Simulation summary

Calculations on a free-standing ($\bar{1}$11) slab of monoclinic (P21/c) Hf$_{0.5}$Zr$_{0.5}$O$_{2}$ with 5 cation layers (Hf and Zr in alternate planes, with 4 HF taken up on each face per 44 Å² cell) with r2SCAN+rVV10 (remark: not checked against measurements) yield a surface stress f along the 6.73 Å cell axis (f > 0 for tension) of -0.36 N/m, a surface stress f$_{⊥}$ (perpendicular to the 6.73 Å cell edge, positive for tension) of -0.57 N/m and a shear surface stress abs(f$_{12}$) (axis 1 along the 6.73 Å lattice vector) of 0.18 N/m.